Calculated properties

Formula	Symmetry	Case	Method	Result
F₁₁PrZr₂	Ibam, no. 72	evaluated at temperature T = 300 K	r²SCAN	lattice contribution to the thermal conductivity parallel to a 1.4 W/mK; κ_lat (b axis) 1.4 W/mK; lattice part of the thermal conductivity along c 0.83 W/mK
GeSi	P3̄m1, no. 164	evaluated at temperature T = 600 K	r²SCAN	lattice contribution to the thermal conductivity parallel to a 34 W/mK; κ_lat (b axis) 34 W/mK; lattice part of the thermal conductivity along c 23 W/mK
As₂K₂LiTi	Ibam, no. 72	evaluated at temperature T = 300 K	r²SCAN+rVV10	lattice contribution to the thermal conductivity parallel to a 3.6 W/mK; κ_lat (b axis) 1.8 W/mK; lattice part of the thermal conductivity along c 4.9 W/mK
Li2Ni3AsO8	R-3	at 300 K	r²SCAN+U	lattice contribution to the thermal conductivity 23 W/mK; isotopically pure lattice thermal conductivity 23 W/mK; κL at 100 nm grain size 12 W/mK; phonon thermal diffusivity Dph 7.4 mm²/s; isochoric heat capacity Cv 3.04 MJ/(m³ K); heat-capacity-weighted anharmonic phonon linewidth as a percentage of frequency 0.69
Bi₄In₂S₉	P3̄c1, no. 165	evaluated at temperature T = 300 K	r²SCAN+rVV10	lattice contribution to the thermal conductivity 1.3 W/mK; isotopically pure lattice thermal conductivity 1.3 W/mK; κL at 100 nm grain size 1.1 W/mK; phonon thermal diffusivity Dph 0.84 mm²/s; isochoric heat capacity Cv 1.53 MJ/(m³ K); heat-capacity-weighted anharmonic phonon linewidth as a percentage of frequency 5.4
La₂O₆PdZn	P2₁/c, no. 14	evaluated at temperature T = 300 K	r²SCAN	lattice contribution to the thermal conductivity parallel to a 4.2 W/mK; κ_lat (b axis) 3.3 W/mK; lattice part of the thermal conductivity along c 4.3 W/mK
Sr2Cr3O8	P-1	at 300 K	r²SCAN+U	lattice contribution to the thermal conductivity 7.7 W/mK; isotopically pure lattice thermal conductivity 7.7 W/mK; κL at 100 nm grain size 4.7 W/mK; phonon thermal diffusivity Dph 3.1 mm²/s; isochoric heat capacity Cv 2.48 MJ/(m³ K); heat-capacity-weighted anharmonic phonon linewidth as a percentage of frequency 1.9
Co₂O₈P₂Sr	P1̄, no. 2	evaluated at temperature T = 600 K	r²SCAN+U	lattice contribution to the thermal conductivity parallel to a 1.4 W/mK; κ_lat (b axis) 1.3 W/mK; lattice part of the thermal conductivity along c 1.3 W/mK